DFT results

intermetallic Ta$_2$NbAu$_2$ (I4/mmm, tetragonal) by DFT (r2SCAN) -> avg. Bader charge (Ta) 0.72 e, avg. Bader charge (Nb) 0.28 e, avg. Bader charge (Au) -0.86 e